* amorphous Al2O3 film surface with an areal OH density of 7.2/nm², reaction Mo(CO)6 → Mo(CO)5* + CO at a full inhibitor layer of isopropanol (bound by iPrOH + OH* → C3H7O* + H2O; 3.6 per nm²), less one molecule per cell,, 1.11 nm² cell: ωB97M-V//r2SCAN+rVV10 (remark: not checked against measurements; one patch of a glass that a learned potential made; the slab has a lower form) transition-state energy (relative to the separated reactants) 0.84 eV, activation barrier (from the adsorbed state) 1.61 eV, reaction energy (from the separated reactants to the adsorbed products) 0.42 eV, reaction energy (from the separated reactants to the separated products) 0.52 eV
* clean (0001) facet of Ru, reaction [C5H14NSi]* + Ta(NtBu)(NMe2)3 → NMe2* + [C5H14NSi]Ta(NtBu)(NMe2)2* (Ta(NtBu)(NMe2)3 = (tert-butylimido)tris(dimethylamido)tantalum) at a full inhibitor layer of (dimethylamino)trimethylsilane (bound by SiMe3(NMe2) → SiC5H14N* + ½ H2; 1.9 per nm²), 1.57 nm² cell: optB88-vdW//r2SCAN+rVV10 (remark: not checked against measurements; from a constrained structure, not a true saddle) transition-state energy (relative to the separated reactants) 2.07 eV, activation barrier (from the adsorbed state) 2.73 eV
* amorphous Si3N4 with 4.3 NH2 and 4.3 NH per nm², reaction [C6H4N3]* + Ru(EtCp)2 → EtCp* + [C6H4N3]Ru(EtCp) (Ru(EtCp)2 = bis(ethylcyclopentadienyl)ruthenium) at a full inhibitor layer of benzotriazole (bound by benzotriazole + NH2* → C6H4N3* + NH3; 3.4 per nm²), less one molecule per cell,, 1.16 nm² cell: HSE06-D3(BJ)//r2SCAN+rVV10 (remark: not checked against measurements; from a constrained structure, not a true saddle; its edge-sharing tetrahedra may be unusually reactive; one patch of a glass that a learned potential made; the slab has a lower form) transition-state energy (relative to the separated reactants) 4.55 eV, activation barrier (from the adsorbed state) 5.67 eV
* amorphous Si2N2O, reaction Si-O + H2O → Si-OH + H-O of one molecule with one Si-O bond, at one 1.63 Å bond picked for a low transition state, with the attacked Si bonded to 3 O and 1 N, and the leaving O to 2 Si at an angle of 122° to the bond: PBE0-D3(BJ) on r2SCAN+rVV10 geometries (remark: barely checked against measurements; a learned potential made the glass; probably about 0.2 eV too low, to judge by coupled cluster on molecules; the attacked bond doesn't fully break) transition-state energy (relative to the free gas and the empty glass) 0.11 eV, activation barrier (from the molecule's lowest state beside the bond) 0.69 eV
* clean (111) facet of Cu, reaction RuCp2 → C10H9Ru* + H* (by C-H scission; RuCp2 = bis(cyclopentadienyl)ruthenium) at a full inhibitor layer of acetylacetone (enol) (bound by Hacac → C5H7O2* + ½ H2; 2.7 per nm²), less one molecule per cell,, 1.48 nm² cell: optB88-vdW//r2SCAN+rVV10 (remark: not checked against measurements; the inhibitors move aside, over an unknown barrier) transition-state energy (relative to the separated reactants) 0.47 eV, activation barrier (from the adsorbed state) 1.59 eV, shift of the transition-state energy by the inhibitor (inhibited less uninhibited surface, each at its best site) 0.07 eV, reaction energy (from the separated reactants to the adsorbed products) -0.40 eV
* amorphous SiO2 with 4.1 OH per nm², reaction [C2H3O2]* + Mo(cht)(CO)3 → [C2H3O2]Mo(cht)(CO)2* + CO (Mo(cht)(CO)3 = tricarbonyl(cycloheptatriene)molybdenum) at a full inhibitor layer of acetic acid (bound by AcOH + OH* → C2H3O2* + H2O; 3.4 per nm²), 1.45 nm² cell: optB88-vdW//r2SCAN+rVV10 (remark: not checked against measurements; an unconfirmed saddle; one patch of a glass that a learned potential made; the slab has a lower form) transition-state energy (relative to the separated reactants) 0.60 eV, activation barrier (from the adsorbed state) 1.55 eV
* amorphous-phase HfSiO4, reaction Hf-O + H2 → Hf-H + H-O of one molecule with one Hf-O bond, lowest found in a search over such bonds: r2SCAN+rVV10 (remark: barely checked against measurements; a learned potential made the glass; probably about 0.2 eV too low, to judge by coupled cluster on molecules; the search is unsure in glasses with a metal; the attacked bond doesn't fully break) transition-state energy (relative to the free gas and the empty glass) 0.95 eV
* amorphous HfO2 film surface with an areal OH density of 6.7/nm², reaction O-H* + Ru(EtCp)2 → O-Ru(EtCp)* + EtCpH (Ru(EtCp)2 = bis(ethylcyclopentadienyl)ruthenium) at a full inhibitor layer of trimethoxy(propyl)silane (bound by Si(nPr)(OMe)3 + H* → SiC5H13O2* + CH4O; 2.5 per nm²), 1.19 nm² cell: rev-vdW-DF2//r2SCAN+rVV10 (remark: not checked against measurements; from a constrained structure, not a true saddle; one patch of a glass that a learned potential made) transition-state energy (relative to the separated reactants) 4.01 eV, activation barrier (from the adsorbed state) 4.65 eV, shift of the transition-state energy by the inhibitor (inhibited less uninhibited surface, each at its best site) 3.20 eV
* pristine TiN(100), reaction Ru(tmm)(CO)3 → Ru(tmm)(CO)2* + CO* (Ru(tmm)(CO)3 = tricarbonyl(trimethylenemethane)ruthenium) at a full inhibitor layer of benzotriazole (bound by benzotriazole → C6H4N3* + ½ H2; 5.0 per nm²), 1.78 nm² cell: optB88-vdW//r2SCAN+rVV10 (remark: not checked against measurements; a surface atom is drawn up, over an unknown barrier; from a constrained structure, not a true saddle; its electronic state is in doubt) transition-state energy (relative to the separated reactants) 5.69 eV, activation barrier (from the adsorbed state) 6.19 eV, shift of the transition-state energy by the inhibitor (inhibited less uninhibited surface, each at its best site) 6.27 eV
* clean (110) facet of W, reaction HfCl4 → HfCl3* + Cl* at a full inhibitor layer of trimethylamine (bound by NMe3 → C3H8N* + ½ H2; 3.4 per nm²), 1.48 nm² cell: optB88-vdW//r2SCAN+rVV10 (remark: not checked against measurements; the inhibitors move aside, over an unknown barrier; the top may be a constrained point on the way into the layer) transition-state energy (relative to the separated reactants) -0.33 eV, shift of the transition-state energy by the inhibitor (inhibited less uninhibited surface, each at its best site) 2.11 eV
* amorphous CaMgSi2O6, reaction Si-O + H2O → Si-OH + H-O of one molecule with one Si-O bond, at one 1.68 Å bond picked as typical, with the attacked Si bonded to 4 O, and the leaving O to 2 Si and 1 Ca at angles of 89° and 124° to the bond: r2SCAN+rVV10 (remark: barely checked against measurements; a learned potential made the glass; other bonds change too; probably about 0.2 eV too low, to judge by coupled cluster on molecules; the search is unsure in glasses with a metal; includes a lasting rearrangement of the glass) transition-state energy (relative to the free gas and the empty glass) 1.37 eV
* W native oxide, modeled as a-WO3 with 4.1 OH/nm², reaction [C2H3O2]* + MoO2Cl2 → Cl* + [C2H3O2]MoO2Cl at a full inhibitor layer of acetic acid (bound by AcOH + OH* → C2H3O2* + H2O; 3.4 per nm²), less one molecule per cell,, 1.46 nm² cell: HSE06-D3(BJ)//r2SCAN+rVV10 (remark: not checked against measurements; from a constrained structure, not a true saddle; one patch of a glass that a learned potential made) transition-state energy (relative to the separated reactants) 1.26 eV, activation barrier (from the adsorbed state) 2.27 eV
* hydrogenated amorphous SiCN with 39 atomic percent hydrogen (simulated as Si36N22C28H54), reaction Si-N + H2 → Si-H + H-N of one molecule with one Si-N bond, at one 1.73 Å bond picked as typical, with the attacked Si bonded to 2 N and 2 C, and the leaving N to 1 H and 2 Si at angles of 121° and 123° to the bond: r2SCAN+rVV10 (remark: barely checked against measurements; the glass is a bond-switching model; probably about 0.2 eV too low, to judge by coupled cluster on molecules) transition-state energy (relative to the free gas and the empty glass) 2.22 eV, activation barrier (from the molecule's lowest state beside the bond) 2.27 eV